First-principles data

Compound & Space group & Functional & Computed band gap [eV] \\
\hline
Ta7Ir intermetallic & Im-3m, no. 229 & HSE12s & 0.00 \\